First-principles data

Al2Se5 (I4/m, #87), biaxial ε_∥ = -0.5%, (001) plane by r2SCAN → energy difference ΔE with respect to the unstrained lattice 0.166 meV/atom, average in-plane stress (tensile positive) -0.212 GPa
SrAg2Te2 (P-3m1) by PET-OMat-S (machine-learned potential) → V/N 30 Å^3/atom
In3Al2LaTe6 (Cm, #8) by HSE06 → calculated energy gap 0.0 eV
NaSrSCl (R3m) by RS-DDH → calculated energy gap 5.2 eV
AlB2PAs2 (Imm2) by GW (G0W0 from PBE) → calculated minimum direct band gap 1.942 eV
CdPbNa2Cl6 (R3, #146), +0.5% uniaxial deformation along [1-100] by PBEsol → static dielectric constant 10
MgGa4O7 (C2/c), at 1.5 GPa by GFN1-xTB (tight binding) → V/N 13 Å^3/atom
NbAlO4 (F-43m, #216) by BEEF-vdW → ΔE_f -2.9 eV per atom
NiPt2W (P4/mmm, #123) by r2SCAN → DOS within ~0.4 eV of E_F 0.961 states/eV per atom, DOS spin polarization near E_F 26.46 %, highest Gamma-point phonon wavenumber of the calculated cell 205.0 cm⁻¹, largest atomic spin magnetic moment 0.987 μB
ordered Hf0.75Zr0.25 (P-6m2, #187) by HSE06 → DOS within ~0.2 eV of E_F 0.518 states/eV per atom, average v_F 4.993 10⁵ m/s, Hill shear modulus 65.81 GPa, Hill-averaged Young's modulus 163.8 GPa, elastic constant C11 192.4 GPa, elastic constant C12 66.87 GPa
HfCo2Si2 (I4/mmm, #139) by CHGNet 0.3.0 (machine-learned potential) (remark: without LO-TO splitting) → highest-frequency Γ mode without LO–TO splitting 386 cm⁻¹
Si7C (Amm2) by r2SCAN → DOS within ~0.2 eV of E_F 0.058 states/eV per atom
ordered Ga0.5Al0.5Sb (P21/m, #11) by PBEsol (remark: without LO-TO splitting) → highest-frequency Γ mode without LO–TO splitting 321 cm⁻¹
SnSrBaO4 (Cmcm, #63) by r2SCAN → V/N 16 Å^3/atom
ZnCdGeSe4 (I-4, #82), uniaxial [100] strain of +2.4%, laterally clamped by r2SCAN → mean NN distance 2.445 Å, d_min(Se–first shell) 2.389 Å, longest center-to-vertex distance in the Se coordination polyhedron 2.656 Å
Pt3V (Pm-3m, #221), +1.5% uniaxial deformation along [001] by CHGNet 0.3.0 (machine-learned potential) → lowest ω_opt(Γ) (< 0 if imaginary) 51.90 cm⁻¹